DFT results

PBEsol gives Fe_Ni in PdCo2NiGe2 (P3m1, No. 156) (1 in 6) a substitutional energy of 0.66 eV.
HSE06 predicts that In substituting for Pd (6-fold site) in La6Pd13Zn4 (Im-3m) (1 in 26) (remark: doubtful: it includes the strain energy of another functional's geometry) has a substitutional energy of 1.76 eV.
TM gives Sn_Zr (3-fold site) in ZrMoCN (P3, No. 143) (1 in 9) (remark: doubtful: it includes the strain energy of another functional's geometry) a substitutional energy of 2.66 eV.
HSE06 gives W_Ti in NiAs-type TiSe (1 in 18) a substitutional energy of 3.20 eV.
r2SCAN predicts that Ti_Nb (site 1 of 2) in Nb3Ni5Sb5 (P1, No. 1) (1 in 6) has a substitutional energy of -0.38 eV.
r2SCAN predicts that In_Nb in Sr2AlNbO6 (Fm-3m, No. 225) (1 in 4) has a substitutional energy of 9.09 eV.
PBEsol gives Bi_As in SC16 GaAs (1 in 16) a substitutional energy of 0.90 eV.
r²SCAN+D4+SOC predicts that Se_P (site 6 of 6) in InGa2P3 (Pm, No. 6) (1 in 12) (remark: doubtful) has a substitutional energy of 0.61 eV.
PBEsol gives P_S in FeSeS (P21/c, No. 14) (1 in 8) a substitutional energy of 0.35 eV.
PET-OMat-S+D3(BJ) (machine-learned potential) predicts that Ta_Hf (site 2 of 2) in Hf2Pt2S3Se5 (P3m1, No. 156) (1 in 8) has a substitutional energy of 1.95 eV.
OFR2 gives Hg_In in Mg5PdIn (P4/mmm, No. 123) (1 in 4) (remark: doubtful: it includes the strain energy of another functional's geometry) a substitutional energy of -0.10 eV.
PBEsol predicts that Sr substituting for Ba (12-fold site) in Ba4As (R-3m) (1 in 28) has a substitutional energy of -0.05 eV.
r2SCAN gives Ag_Ni in BaNiSnGe2 (I4mm, No. 107) (1 in 5) a substitutional energy of 0.07 eV.
HSE06 gives Fe_Cu (site 2 of 2) in CaMg6Cu6 (C2/m, No. 12) (1 in 12) a substitutional energy of 0.55 eV.
PBEsol predicts that Ru substituting for Ge in L12 Ni3Ge (Pm-3m) (1 in 8) has a substitutional energy of 2.50 eV.
PBEsol predicts that Yb substituting for Y (site 1 of 2) in YSi3 (I4/mmm) (1 in 8) (remark: doubtful) has a substitutional energy of 0.03 eV.